Q: What does PW91 give for ZrTi3Si3Ge (Pm, no. 6) (+1.5% biaxial strain in the (010) plane, other dimensions held)?
A: The electronic DOS in a window of about ±0.2 eV centered on the Fermi energy is 0.324 states/eV per atom.

Task: estimate the SCAN result for ZrTiTa2Si2 (Amm2) (at 3 GPa).
Answer: electronic DOS in a window of about ±0.2 eV centered on the Fermi energy 0.767 states/eV per atom

Task: estimate the DFT (r2SCAN) result for B2 LuAu (Pm-3m, no. 221).
Answer: electronic DOS in a window of about ±0.2 eV centered on the Fermi energy 0.457 states/eV per atom and Fermi velocity averaged over the Fermi surface 7.826 10⁵ m/s

Q: What does DFT-PBEsol give for a nanosheet of GeSc2Se2Te2 (-1% biaxial strain in its plane)?
A: The electronic DOS in a window of about ±0.2 eV centered on the Fermi energy is 0.293 states/eV per atom.